monoclinic TiTaAl2C4 (010) surface [No. 12], 7.7 Å thick layer
functional: PBEsol
surface energy σ: 2.92 J/m2

Ru5Ir [P-62m], (10-10) surface, 12.1 Å film
functional: r²SCAN+SOC
surface energy σ: 3.68 J/m2

rhombohedral CdHg2Zn2S5 (11-20) surface [No. 160], 6.0 Å thick layer
functional: HSE06
surface energy σ: 0.31 J/m2

tetragonal Mn2CrCGe (100) surface [No. 140], 5.2 Å thick layer
functional: SevenNet-l3i5 (machine-learned potential)
surface energy σ: 1.74 J/m2

Mg3Y4Ru2 [P2/m], (110) surface, 3.4 Å film
functional: PBEsol
surface energy σ: 1.17 J/m2

tetragonal TiCoAgAl (110) surface [No. 99], 4.0 Å thick layer
functional: EAM (force field)
surface energy σ: 1.36 J/m2

tetragonal Ca2Mg3Y (110) surface [No. 123], 10.8 Å thick layer
functional: LDA
remark: doubtful: it includes the strain energy of another functional's geometry
surface energy σ: 0.76 J/m2

Ni5Ga2Sb [I4/mmm], (100) surface, 7.5 Å film
functional: SevenNet-0 (machine-learned potential)
surface energy σ: 1.17 J/m2

tetragonal Cs2Ga3 (101) surface [No. 139], 5.8 Å thick layer
functional: PET-MAD-S 1.6 (machine-learned potential)
surface energy σ: 0.17 J/m2

monoclinic Ca3PdCu (010) surface [No. 11], 6.3 Å thick layer
functional: PET-MAD-S 1.6 (machine-learned potential)
surface energy σ: 0.79 J/m2

orthorhombic Ga3PAs2 (110) surface [No. 20], 5.3 Å thick layer
functional: HISS+SOC
remark: doubtful: it includes the strain energy of another functional's geometry
surface energy σ: 1.03 J/m2

hexagonal YScCS (11-20) surface [No. 186], 8.9 Å thick layer
functional: optPBE-vdW
remark: doubtful: it includes the strain energy of another functional's geometry
surface energy σ: 1.67 J/m2

tetragonal NbCu2 (110) surface [No. 139], 9.6 Å thick layer
functional: r2SCAN
surface energy σ: 2.04 J/m2

rhombohedral Sc2BiSe (10-10) surface [No. 166], 3.4 Å thick layer
functional: PET-MAD-S 1.6 (machine-learned potential)
surface energy σ: 0.98 J/m2

monoclinic Pb3Se2Te (110) surface [No. 10], 7.6 Å thick layer
functional: PBEsol
surface energy σ: 0.41 J/m2

orthorhombic SrY2Te4 (010) surface [No. 63], 14.2 Å thick layer
functional: HSE06
surface energy σ: 0.93 J/m2

monoclinic ordered InP0.5Sb0.5 (100) surface [No. 5], 4.4 Å thick layer
functional: PET-OMat-S+D3(BJ) (machine-learned potential)
surface energy σ: 0.53 J/m2

Pt2Pd7 [P-62m], (10-10) surface, 13.1 Å film
functional: EAM (force field)
surface energy σ: 1.90 J/m2

tetragonal Au2GaSb (110) surface [No. 122], 6.4 Å thick layer
functional: PET-OMat-S (machine-learned potential)
remark: doubtful: the cell's symmetry or starting geometry may have kept it from a lower structure
surface energy σ: 0.28 J/m2

rhombohedral Ru5Ni2 (11-20) surface [No. 166], 6.6 Å thick layer
functional: HSE03
remark: doubtful: it includes the strain energy of another functional's geometry
surface energy σ: 2.73 J/m2

orthorhombic perovskite NaOsO3 (100) surface, 5.4 Å thick layer
functional: HSEsol+SOC
remark: doubtful: it includes the strain energy of another functional's geometry
surface energy σ: 1.21 J/m2

tetragonal Au2Zn2In (100) surface [No. 127], 3.9 Å thick layer
functional: SG4
remark: doubtful: it includes the strain energy of another functional's geometry
surface energy σ: 1.00 J/m2

SrAuP [P-6m2], (11-20) surface, 10.6 Å film
functional: r²SCAN+rVV10
remark: doubtful: it includes the strain energy of another functional's geometry
surface energy σ: 1.02 J/m2

Ca2LaBiO6 [R-3], (11-20) surface, 6.0 Å film
functional: r2SCAN
surface energy σ: 1.02 J/m2